First-principles data

With HSE06 hybrid DFT, we obtain for molybdenum selenide (MoSe<sub>3</sub>) [P6<sub>3</sub>22] an atomic volume of 22.9 Å^3/atom.